Simulation summary

Within rev-vdW-DF2, WMoS₄ (P6̄m2) (pressurized to 4.5 GPa) is found to have an atomic volume of 16.7 Å3/atom.

In experiments on Sc (P63/mmc), the bulk modulus is 56.7 GPa (298 K). Sc (Fm-3m) was studied in PET-OMat-S (machine-learned potential), where its compression modulus equals 49 GPa.

Within PW91, TaNb₇N₈ (Pmm2) (under uniaxial strain of +1.5% in the [010] direction) is found to have an electronic density of states near the Fermi level (within about 0.4 eV) of 0.197 states/eV per atom.

When LaAlO3 (perovskite, R-3c) is measured, the band gap is 5.6 eV. cubic LaAlO3 (Pm-3m) was studied in HSE06@PBE, where its computed smallest valence-to-conduction band gap at the same k-point equals 5.343 eV.

Cs2Pb2Cl3Br3 (Cm) (+0.8% biaxial strain in the (100) plane) was studied in PET-OMAD-S+D3(BJ) (machine-learned potential), where its atomic volume equals 37.0 Å3/atom.

Pb₃ZrHfSnO₉ (Pm) (under uniaxial strain of -0.5% in the [100] direction) was studied in revPBE (remark: doubtful), where its effective mass of electrons equals 0.38 m_e.

Sc3InN4 (Cmmm) was studied in SevenNet-l3i5 (machine-learned potential), where its atomic volume equals 12.0 Å3/atom.

Within DFT (LDA), V5C2N3 (R-3m) (at 8 GPa) is found to have an electronic density of states near the Fermi level (within about 0.2 eV) of 0.610 states/eV per atom.